Within PBEsol, a supported Rh2 cluster on the bare (10-10) facet of ZnO in the wurtzite (B4) structure (lowest form found, unreacted with the surface) (remark: the same calculation in r2SCAN+rVV10 missed its lab check; the intact adatom is only metastable; rests on an intact structure that is metastable against reacting with the surface) is found to have a cluster binding energy per atom vs. separated adatoms on the surface (positive = bound) of 0.89 eV and a detachment energy of one atom to an isolated adatom of 1.78 eV.

Within r2SCAN, an O atom (neighbours Ga at 1.87 Å (which has 4 O), Ga at 1.96 Å (5 O), Ga at 2.00 Å (4 O), Ga at 2.25 Å (5 O); 2.92 Å from the defect) at an O vacancy (charge +2; the missing O was bonded to 3 Ga; nearest metals Ga at 2.3 Å, Ga at 2.3 Å, Ga at 2.9 Å, Ga at 3.0 Å and Zn at 3.3 Å) in amorphous Ga-Zn oxide (Ga:Zn = 5:1) (remark: such values missed their lab check; a learned potential made the glass; includes a lasting rearrangement of the glass) is found to have a NQCC C_Q for ¹⁷O of 3.25 MHz and an EFG asymmetry parameter η of 0.35.

thermal ALD of Mo on Mo(111) from Mo(PhEt)2, then O2, then H2 (doses: 10 Pa for 2 s then 100 Pa for 10 s then 100 Pa for 10 s, with 5 s purges, PhEt: ethylbenzene) was studied in a mean-field microkinetic model on optB88-vdW//rev-vdW-DF2 (worse than guessing on published processes) (remark: this model missed its lab check; the precursor already loosens a ligand as it lands; the model has no sink for the precursor's carbon, so any that stays limits growth; saturation is unsure, as dense layers rebuild the surface; unlimited, CVD-like growth from an endless supply of gas, with solid MoO2 favoured), where its net growth per cycle (GPC) of Mo at 300 °C equals 43 atoms/nm².

Within PBEsol, Co at the coincidence interface of Ir(111) with Ti(0001) (one solute atom per 1.02 nm², matched at 16:13 surface cells, rotated by 13.9°, Ti strained by 2.7% and 2.7%) (remark: the same calculation in r2SCAN missed its lab check; an idealized interface, with no sites tried inside the Ti; the interface's composition is only metastable; a lower structure may exist; the conductor would break within itself first) is found to have a solute-induced change in the work of separation per solute atom in the Rice-Wang model, solute on the Ir side after fracture (negative = embrittling) of -0.04 eV.

An O atom (in OS; bonded to S, and to Ta of the surface) of reacted SOCl2 (split into OS (on Ta) and 2 × Cl (on Ta)) on TaN(100) (cubic, clean, distorted) (coverage 0.65 per nm²) was studied in RPBE ΔSCF on r²SCAN+rVV10 geometries (remark: not checked against measurements; the thin slab distorts; the surface is metastable, as it has a lower form; the slab is probably too thin, so it may be 0.4 eV off; other products may be lower), where its O 1s binding energy shift relative to O bonded to S in gas-phase SOCl2 (work function of the adsorbate-free surface added) equals -5.07 eV.

Within r²SCAN+rVV10, a bilayer of WSiGeN4 (N-Si-N-W-N-Ge-N from the bottom) with its upper layer shifted 1/6 of the cell's long diagonal from AbBcBbA AcCbCcA stacking (sites lettered from the bottom, anions in capitals, AbBcBbA BaAcAaB is at 1/3) (remark: not checked against measurements) is found to have a stacking energy relative to AbBcBbA BaAcAaB of 60.11 meV per unit cell, an interlayer gap Δz between the interfacial atomic planes of 3.173 Å and an out-of-plane potential difference (top minus bottom, in vacuum) of -1007.4 mV.

Within harmonic transition-state theory on r²SCAN+rVV10//rev-vdW-DF2, the reaction Rh(MeCp)(chd)* → Rh(cyclo[CH2CHCHCHCHCH])(MeCp)* + H* on Rh(111) precovered with 7.6 O per nm² (1.57 nm² cell, chd: 1,3-cyclohexadiene) (remark: the same calculation in rev-vdW-DF2 missed its lab check on clean surfaces' barriers; includes a transfer of charge that depends on the cell, and is probably overstated; the layer has a lower arrangement that the search missed; the layer rearranges into a higher form than its reference, and a lower one may exist; the search may have missed a lower arrangement of the layer; the slab's lower magnetic state isn't used; may be too fast, as any rise to the separated fragments isn't counted) is found to have a log10 of the rate constant of the forward reaction in s⁻¹ at 200 °C of 7.7, a log10 of the rate constant of the forward reaction in s⁻¹ at 300 °C of 8.5 and a log10 of the rate constant of the forward reaction in s⁻¹ at 400 °C of 9.1.

Within rev-vdW-DF2 on r²SCAN+rVV10 geometries, one Ga atom on a free-standing 1H-WS2 sheet with an O impurity on one S site of the upper surface (remark: the same calculation in r2SCAN+rVV10 missed its lab check) is found to have an E_b at the lowest-energy site, relative to the free atom (positive = bound) of 1.22 eV, an energy of the transition state for crossing the sheet, with the free atom as zero of 4.75 eV, a relative energy of the deepest site (zero: adatom on pristine sheet) of -0.34 eV and a transition-state energy for passing through the sheet, relative to an adatom on the pristine sheet of 5.63 eV.

A Ti-on-Hf substitution (TiHf) in HZO in No. 7 (net spin 1 μB at charge +1 and 0 μB at charge 0) was studied in r²SCAN + one-dimensional multiphonon theory with HSE06 coupling (remark: the same atoms are lower as another defect; one charge would lose its carrier to a band; the host also self-traps holes; from an extrapolated curve; such values missed their lab check badly, and real capture can be far faster), where its direct non-radiative multiphonon capture cross-section for holes at room temperature, defect initially in charge state 0 equals 1.2e-18 cm².

Within HSE06 ΔSCF on r²SCAN+rVV10 geometries, a Hf atom (in Cl3Hf; bonded to 3 Cl, and to 3 O of the surface) of reacted HfCl4 (split into Cl3Hf (on In and O) and Cl (on In)) on bare (111) surface of cubic bixbyite In2O3 (coverage 0.56 per nm²) (remark: its lab check passed, but had no case like this; its calibration, in a metal, may not carry over; other products may be lower; less sure for a transition metal in a compound) is found to have a Hf 4f7/2 BE (vs. E_vac of the adsorbate-free surface, one-point calibration to experiment) of 22.14 eV.

a Si dangling bond (backed by one Ge, one O and one Si) near the interface of HfO2/SiO2 on Si0.5Ge0.5(001) strained to Si (0.7 Å into the Si0.5Ge0.5 from interface 1, the upper (001) face of Si0.5Ge0.5 against SiO2, total charge +1, reaction: Si-H + H in a bond of the channel → bare Si + H2) was studied in HSE06 (remark: one path at one site in one model; this method missed its lab check), where its forward reaction barrier equals 0.82 eV, its reverse energy barrier equals 0.73 eV and its energy of the final state relative to the initial state equals 0.09 eV.

NH3-assisted aqueous H2O2 oxidation of Si-H in the Si(SiH3)2F-H model cluster of silicon (3 further explicit waters, etchant at 1 mol/L, its parts already together, multistep oxidation) was studied in PBE0-D3(BJ)/SMD//B3LYP-D4 (remark: this method missed its lab check; the change with temperature is unreliable), where its lg(k/s⁻¹) per bond from Eyring theory at 80 °C and c(preassociated etchant) = 1 mol/L equals 3.8.

Within RPBE//rev-vdW-DF2, SiH(CH3)3* to SiH(CH3)2* + CH3* conversion on an acac-precovered Ru(0001) surface (2.5 acac per nm²) (1.59 nm² cell, acac: acetylacetonate) (remark: the saddle has no imaginary mode on a rigid slab; DFT didn't follow the whole path; an earlier saddle may be higher; the clean surface's cell may differ in width) is found to have a ΔΔE_TS (covered − clean, each vs. gas phase) of 0.13 eV.

gaseous Mo(CH3N(CH3)NH)I3 was studied in ωB97X-D3(BJ), where its electric dipole magnitude equals 6.97 D.

Within r²SCAN ΔSCF on r²SCAN+rVV10 geometries, an O atom (in C9H17N2O3Ti; bonded to O and C; accepting an H bond from O) of the adsorbed product of the step O-Ti(C5H5)(NMe2)2* + O3 → O-Ti(NMe2)2(C5H5O3)* (earlier: TiCp(NMe2)3 binds at O-H and loses NMe2 as HNMe2) on hydroxylated α-cristobalite SiO2(101) (single silanols, 4.9 OH/nm²) (coverage 0.61 per nm²) (remark: its lab check passed, but had no case like this; the product may have lower forms; less sure, as electrons probably drifted into a level that the hole pulls down) is found to have an O 1s BE (vs. E_vac of the adsorbate-free surface, one-point calibration to experiment) of 539.56 eV, an oxygen 1s core-electron binding energy shift (ΔCEBE) from the same level in the substrate of 1.59 eV and an O 1s final-state shift vs. the substrate line of -0.68 eV.

the gas-phase dissociative electron attachment e⁻ + PMe2(NEtMe) → PMe(NEtMe)⁻ + CH3 was studied in PBE0-D3(BJ)//ωB97X-D3(BJ) (remark: not checked against measurements), where its 0 K thermochemical limit for the reaction equals 2.47 eV.

A free-standing 1.08 nm thick (001) film of Al3Zr in I4/mmm (D023 structure, 7 atomic layers, both faces Al-terminated and cut 2.14 Å above the next Al/Zr layer) was studied in RPBE on rescaled r²SCAN geometries, where its Fermi-level DOS per atom equals 0.504 states/(eV atom).

An Y-on-Ge substitution next to a N-on-O substitution (YGe–NO) in α-quartz germania in No. 152 (in its lowest form at each charge) was studied in HSE06 (remark: the pair may not be bound; the supercell may bias an open shell's anisotropy; not checked against measurements), where its (-1/-2) charge transition level above the VBM at -1.5% hydrostatic volume change equals 3.572 eV, its (-1/-2) charge transition level above the VBM at +1.5% hydrostatic volume change equals 3.674 eV, its (-1/-2) charge transition level above the VBM at +2% biaxial strain in the (001) plane equals 3.806 eV, its (-1/-2) charge transition level above the VBM at -1% strain under uniaxial stress along [100], most favorable defect orientation equals 3.597 eV and its (-1/-2) charge transition level above the VBM at +1% strain under uniaxial stress along [100], most favorable defect orientation equals 3.669 eV.

Within r²SCAN with HSE06 band edges, Pb substituting for Dy in cubic dysprosia (on the 8a site with 6 O neighbours at a mean 2.28 Å) (remark: this method missed its lab check on levels) is found to have a ZPL energy for electron capture by the +1 charge state of 2.73 eV, a Franck-Condon shift d_FC for capture of an electron by a center of charge +1 of 1.24 eV, an average phonon energy ⟨ħω⟩ for electron trapping at a defect of charge +1 of 59 meV, a lower bound on the electron–phonon coupling strength (Huang–Rhys S) for electron capture at defect charge +1 of 21.0, a classical barrier height E_b for radiationless electron capture at defect charge +1 of 0.45 eV and a full width at half maximum of the emission band at room temperature for electron capture at charge +1 of 0.71 eV.

Within rev-vdW-DF2, an ordered monolayer of the carboxylic acid C11H5F17O2 (R-COOH → RCOO* + H*, R = 1H,1H,2H,2H-perfluorodecyl, H* on a surface anion) on bare tetragonal SrTiO3(001), SrO-ended (1.65 molecules per nm², 1 per cell) is found to have a total number of gauche linkages in the tails of 1 per cell, an average number of bonds anchoring the adsorbate to the surface of 3 per molecule, an average O–Sr bond length (molecule–surface) of 2.49 Å and a molecule–substrate bond length d(F–Sr) of 2.85 Å.

a single C atom inserted into amorphous WN (mean over cells, without zero-point energy) was studied in PBEsol on rescaled r²SCAN geometries (remark: not checked against measurements; a most stable site has a host atom moved to another place, and a lower one may have been missed; a lower path may have been missed; a cell of the glass isn't fully settled; the settled glass's own saddles weren't calculated, which makes the barrier unsure; an unconverged hop may be higher; for H in metallic glasses such barriers are mostly above the measured ones; a learned potential made the glass), where its activation barrier for diffusion equals 3.24 eV.

Within HSE06-D3(BJ)//r²SCAN+rVV10, a neutral N atom on C's site in H-covered diamond(111) (0.88 nm² cell) (remark: a carrier lies partly on the slab's underside; includes a rearrangement of the surface; its k-points omit Γ, so the gap may be too wide) is found to have a calculated thin-slab gap with surface states, N in the second layer from the top of 1.63 eV, a top of the occupied states of the slab with N in the second atomic layer, relative to vacuum of -2.32 eV, a vacuum-aligned LUMO of the slab with nitrogen in the second atomic layer of -0.69 eV, a calculated gap of the thin slab with its surface states (with N in the third atomic layer) of 1.90 eV, a highest occupied level of the slab (with N in the third atomic layer, relative to vacuum) of -2.83 eV and a lowest unoccupied level of the slab (with N in the third atomic layer, relative to vacuum) of -0.94 eV.

Within TASK, Ga substituting for Hf near the a-HfO2/a-InGaZnO4 interface (0.6 Å into the amorphous HfO2 from interface 2, at a site bonded to 8 O) (remark: one site in one model; a metastable level in HSE06; the glass itself may hold the carrier; the same calculation in HSE06 missed its lab check) is found to have a thermodynamic transition level ε(0/-1) relative to the valence band maximum of amorphous InGaZnO4 of 0.68 eV.

Within RPBE on r²SCAN geometries, a single interstitial Hf atom in a-Zr41Si11N48 (relaxed from the largest voids, mean over sites) (remark: the same calculation in r2SCAN missed its lab check; a learned potential made the glass; an estimate, as the glass settled further at some sites; single hops understate the barrier to diffusion) is found to have an E_sol(TS) of the lowest-barrier hop, ref. bulk Hf of 0.93 eV.